{"formula": "Ta₂O₅", "sg": "Pmmn", "case": "-1.5% uniaxial strain along [001]", "xc": "PBEsol", "remark": "doubtful", "harmonic mean of the directional hole effective masses [m0]": 2.094}